CaCu2As2 (P-3m1) was studied in DFT (LDA), where its average DOS within approximately ±0.4 eV of the Fermi level equals 0.639 states/eV per atom.